Within DFT (r2SCAN), CaRhGeSi2 (#107) is found to have a density of states within about 0.4 eV of the Fermi level of 0.358 states/eV per atom. Within hybrid DFT (HSE06), neutral Bi on the Te site (BiTe) in La3Bi2Te (#164) (calculated in a cell of 24 atoms) is found to have a density of states within about 0.4 eV of the Fermi level of 0.273 states/eV per atom.